wurtzite Al0.75Sc0.25N alloyed with In at 2.08% of the cation sites, stress-free, one quasi-random Al35Sc12InN48 cell by r2SCAN => static permittivity perpendicular to c (at fixed strain) 9.16, static permittivity along c (at fixed strain) 11.96
amorphous Si3N4 with 4.3 NH2 and 4.3 NH per 100 Å² of surface, reaction [C5H7O2]* + HfCp(OMe)3 → OMe* + [C5H7O2]Hf(C5H5)(OMe)2 (HfCp(OMe)3 = (cyclopentadienyl)trimethoxohafnium) at a full inhibitor layer of acetylacetone (enol) (bound by Hacac + NH2* → C5H7O2* + NH3; 3.4 per nm²), 1.16 nm² cell by rev-vdW-DF2//r²SCAN+rVV10 (remark: not checked against measurements; from a constrained structure, not a true saddle; its edge-sharing tetrahedra may be unusually reactive; one patch of a glass that a learned potential made; the slab has a lower form) => transition-state energy (relative to the separated reactants) 3.68 eV, activation barrier (from the adsorbed state) 4.46 eV
amorphous HfO2 with 6.7 OH per nm², reaction O-H* + MoOF4 → O-MoOF3* + HF, 1.19 nm² cell, gas at 10 Pa by transition-state theory on r²SCAN+rVV10 (remark: this method missed its lab check on sticking probabilities; includes a rearrangement of the surface; one patch of a glass that a learned potential made; the adsorbed molecule has a nearly broken bond; the products lie above the transition state; the saddle covers only part of the step) => Arrhenius activation energy of the reaction from the adsorbed state (250 °C) 0.77 eV, log10 of the prefactor of the reaction from the adsorbed state in s⁻¹ (250 °C) 12.9, log10 of the rate constant of the reaction from the adsorbed state in s⁻¹ (250 °C) 5.4
fluorinated wurtzite ZnO (10-10) surface with an F coverage of 11.9 nm⁻², ligand transfer F* + AlCl3 → Cl* + AlFCl2, which hands Cl to a top Zn atom (originally bonded to 4 F and 1 O), 1.34 nm² cell by ωB97M-V//r²SCAN+rVV10 (remark: not checked against measurements; a ligand has nearly transferred in the adsorbed state; the surface is metastable, as it has a lower form) => adsorption energy before reaction (negative if bound) -2.16 eV
Ge, Cr substitutional, net spin 3 μB at charge -1 and 4 μB at charge -2 by HSE06 (remark: this level is far from its measurements; such energies were too low in their lab check) => vertical photoionization energy (electron release from charge -2) 0.15 eV, vertical emission energy if radiative (hole capture at charge -2) 0.64 eV
TiO2/GeO2 superlattice (rutile phase, (110) stacking), 1 and 1 cation planes in turn, stress-free, space group Pmm2, the ideal rutile cell's axes a ≤ b, single domain at 0 K and fixed strain by PBEsol (remark: the same calculation in r2SCAN+rVV10 missed its lab check; functionals disagree on whether it's polar; the cell is polar, so this may be a frozen ferroelectric's response; undoped rutile TiO2 comes out much too soft) => permittivity between fields of ±1 MV/cm (normal to the layers) 30.6, polarization induced by 1 MV/cm (normal to the layers) 2.62 μC/cm², energy density stored at 1 MV/cm (normal to the layers) 1.30 J/cm³
amorphous mixed oxide of indium, gallium and zinc in the atomic proportions 1:2:1, Zn atom (bonded to 5 O; 2.67 Å from the defect) at interstitial H (charge +1; as a hydroxyl; nearest metals Ga at 2.4 Å, Zn at 2.7 Å, In at 2.7 Å, Ga at 2.8 Å and In at 3.0 Å) by HSE06 on r²SCAN geometries (remark: such values missed their lab check; a learned potential made the glass; the sign means little, as η is near 1) => quadrupole coupling C_Q of ⁶⁷Zn 15.3 MHz
hydrolytic cleavage of the silicon–nitrogen bond of the SiCN model compound Si(CH3)(NH2)2-NHSiH3 by H2O in an aqueous medium, 3 further explicit waters, in pure water, associative path by ωB97M-V/SMD//B3LYP-D4 (remark: this method missed its lab check; the change with temperature is unreliable; ωB97M-V's Si-N barriers are far below those from measured etch rates) => Gibbs energy barrier at 80 °C (largest rise from the reactants or any minimum reached first) 85.9 kJ/mol, log10 of the Eyring rate per bond in s⁻¹ (80 °C, in pure water) 0.2, Gibbs energy barrier at 160 °C (largest rise from the reactants or any minimum reached first) 99.7 kJ/mol, log10 of the Eyring rate per bond in s⁻¹ (160 °C, in pure water) 0.9
bare Ru(0001) versus amorphous SiO2 with 4.1 OH per nm², initial uptake of RuO4 after the inhibitor 2,2,6,6-tetramethyl-3,5-heptanedione (enol) (100 Pa; a layer with a one-molecule gap in each cell wherever it stays), precursor at 10 Pa by transition-state theory on optB88-vdW//r²SCAN+rVV10 (no better than guessing on published processes) (remark: r2SCAN+rVV10 missed its lab check on sticking probabilities; first steps on ideal surfaces, not a film's selectivity; one patch of a glass that a learned potential made; the limits are for a further step that takes 1 s or no time; the slab has a lower form; this approach missed its lab check on selectivity; uptake on Ru(0001) is rough; uptake on SiO2 is rough) => lower limit of log10 of the uptake rate on Ru(0001) over that on SiO2 (150 °C) 10.1, lower limit of log10 of the uptake rate on Ru(0001) over that on SiO2 (250 °C) 2.4, lower limit of log10 of the uptake rate on Ru(0001) over that on SiO2 (350 °C) 2.6, upper limit of log10 of the uptake rate on Ru(0001) over that on SiO2 (150 °C) 22.2, upper limit of log10 of the uptake rate on Ru(0001) over that on SiO2 (250 °C) 5.1, upper limit of log10 of the uptake rate on Ru(0001) over that on SiO2 (350 °C) 6.9
polar orthorhombic (Pca21) Hf0.5Zr0.5O2 with Ba on 3.12% of the cation sites and compensating vacancies on 1.56% of the O sites, (111) film at +2% biaxial strain, one quasi-random Zr16Hf15BaO63 cell, single domain, axis 1 the long one and 3 along the polarization as counted from fluorite by PBEsol (remark: not checked against measurements) => elastic constant C44 76 GPa, elastic constant C55 63 GPa, elastic constant C66 97 GPa
AlMe2(OiPr) adsorbed on bare α-quartz SiO2(0001), closed by siloxane bridges, coverage 0.70 per nm², intact by ωB97M-V//r²SCAN+rVV10 (remark: not checked against measurements; counts from the monomer, though the vapour can be largely dimers) => adsorption energy (negative if bound) -1.15 eV
aqueous cleavage of the Si-Si bond of SiH(OSiH3)2-SiH3 (a cluster model of silicon's native oxide) by F⁻, 3 further explicit waters, etchant at 1 mol/L, associative path by ωB97M-V/SMD//B3LYP-D4 (remark: this method missed its lab check; the change with temperature is unreliable; B3LYP-D4 and ωB97M-V disagree, so the saddle may be misplaced) => Gibbs energy barrier at 80 °C (largest rise from the reactants or any minimum reached first) 60.6 kJ/mol, log10 of the Eyring rate per bond in s⁻¹ (80 °C, 1 mol/L of etchant) 3.9